Task: estimate the GGA-PBEsol result for magnesium nickel oxide (MgNiO2) (space group P4/mmm, no. 123) (remark: doubtful: the run may have ended in a false, metastable or unconverged electronic or spin state).
Answer: highest zone-center phonon frequency of the computed cell 549.2 cm-1

Task: estimate the MACE-MPA-0 (machine-learned potential) result for scandium oxide (Sc2O3) (space group R-3c, no. 167).
Answer: highest zone-center phonon frequency of the computed cell 613.8 cm-1

Q: What does GGA-PBEsol give for rubidium gold carbide (RbAuC2) (space group P4/mmm, no. 123)?
A: The highest zone-center phonon frequency of the computed cell is 1986 cm-1.

Q: What does GGA-PBEsol give for ordered Ta0.5Nb0.5AsP (space group P1, no. 1)?
A: The highest zone-center phonon frequency of the computed cell is 377.1 cm-1 and the enthalpy of mixing ΔH_mix from the Cm end members TaNbAs4 and TaNbP4 is 19.57 meV atom⁻¹.

Q: What does PET-OMAD-S (machine-learned potential) give for silver indium telluride (AgInTe2) (space group C2/m, no. 12)?
A: The highest zone-center phonon frequency of the computed cell is 124.4 cm-1.

Task: estimate the r²SCAN result for ordered SnSe0.75S0.25 (space group Cm, no. 8).
Answer: highest zone-center phonon frequency of the computed cell 273.6 cm-1 and enthalpy of mixing ΔH_mix from the I4/m end members SnS and SnSe 2.931 meV atom⁻¹

Q: What does PET-MAD-S 1.6+D3(BJ) (machine-learned potential) give for AuAlS2 (space group I-42d)?
A: The highest zone-center phonon frequency of the computed cell is 449.0 cm-1.

Task: estimate the r2SCAN+rVV10 result for OPt3SSe3Te (space group Cm, no. 8).
Answer: highest zone-center phonon frequency of the computed cell 441.9 cm-1 and enthalpy of mixing ΔH_mix from the Cm end members Pt3TeS2Se3 and Pt3TeO2Se3 19.32 meV atom⁻¹

Task: estimate the GGA-PBEsol result for yttrium copper telluride (YCuTe2) (space group Cm, no. 8).
Answer: highest zone-center phonon frequency of the computed cell 184.4 cm-1

Task: estimate the r²SCAN result for Ni3Ag (space group Pmm2) (remark: doubtful).
Answer: highest zone-center phonon frequency of the computed cell 297.3 cm-1

Q: What does WC give for ordered Zn0.75Hg0.25S (space group P-43m, no. 215)?
A: The highest zone-center phonon frequency of the computed cell is 315.8 cm-1.

Task: estimate the GAM result for OS3Si2 (space group C2, no. 5).
Answer: highest zone-center phonon frequency of the computed cell 917.8 cm-1 and enthalpy of mixing ΔH_mix from the I-42d end members SiS2 and SiO2 66.15 meV atom⁻¹

Task: estimate the DFT-LDA result for GeMgO3SZn2 (space group Pmm2, no. 25).
Answer: highest zone-center phonon frequency of the computed cell 657.1 cm-1

Task: estimate the MACE-MPA-0 (machine-learned potential) result for θ-MnN (-1.5% uniaxial strain along [110]).
Answer: highest zone-center phonon frequency of the computed cell 339.4 cm-1, strain-induced change in total energy 0.982 meV atom⁻¹ and axial stress under uniaxial loading (tensile positive) -2.366 GPa

Q: What does MACE-MPA-0 (machine-learned potential) give for LiNb3O8 (space group C2/c)?
A: The highest zone-center phonon frequency of the computed cell is 837.9 cm-1.

Q: What does HSE give for bismuth indium selenide (BiInSe3) (space group P2_1/m, no. 11)?
A: The highest zone-center phonon frequency of the computed cell is 201.5 cm-1.

Q: What does HSE give for intermetallic VPtAl (space group F-43m, no. 216)?
A: The highest zone-center phonon frequency of the computed cell is 371.3 cm-1.

Q: What does GGA-PBEsol give for manganese mercury chloride (MnHgCl2) (space group C2/m, no. 12) (+0.8% biaxial strain in the (010) plane)?
A: The highest zone-center phonon frequency of the computed cell is 258.1 cm-1, the maximum local spin moment is 4.396 μB, the strain-induced change in total energy is 0.250 meV atom⁻¹ and the mean in-plane normal stress in the tension-positive convention is 0.192 GPa.

Task: estimate the r²SCAN result for ordered Cd0.5Hg0.5S0.5Te0.5 (space group Pm, no. 6).
Answer: highest zone-center phonon frequency of the computed cell 259.3 cm-1

Q: What does BEEF-vdW give for BrFI2 (space group C2/m, no. 12)?
A: The highest zone-center phonon frequency of the computed cell is 375.1 cm-1.

Task: estimate the MACE-MPA-0 (machine-learned potential) result for Zr2SiGeTeSe (space group Pmm2) (remark: doubtful: it relaxed to a cell whose proportions differ from the given one's by over 8%).
Answer: highest zone-center phonon frequency of the computed cell 268.6 cm-1 and enthalpy of mixing ΔH_mix from the P4mm end members Zr2Si2TeSe and Zr2Ge2TeSe 2.012 meV atom⁻¹

Task: estimate the r²SCAN result for Cl5FSrZn2 (space group Cm, no. 8).
Answer: highest zone-center phonon frequency of the computed cell 382.9 cm-1

Q: What does PET-MAD-S 1.6+D3(BJ) (machine-learned potential) give for YFAt2 (space group Cm)?
A: The highest zone-center phonon frequency of the computed cell is 319.8 cm-1.

Task: estimate the r²SCAN result for AlBiGa2In3P5 (space group Cm, no. 8).
Answer: highest zone-center phonon frequency of the computed cell 410.6 cm-1 and enthalpy of mixing ΔH_mix from the Cm end members In3Al3P5Bi and In3Ga3P5Bi -10.45 meV atom⁻¹